Simulation summary

r2SCAN on HSE06 geometries gives C on Si's site next to S on C's site in 4H-SiC in P63mc (4H polytype, charge +1, spin 1/2, on the hexagonal site of C and the quasi-cubic site of Si, about Cs symmetry, nucleus: Si with 4 C at 1.87 to 1.90 Å, 2.63 Å from the atom with the most spin) (remark: the isotropic part lacks core polarization) an isotropic ²⁹Si hyperfine coupling a of -37.1 MHz and an axial ²⁹Si hyperfine coupling b (A∥ = a + 2b) of -2.28 MHz.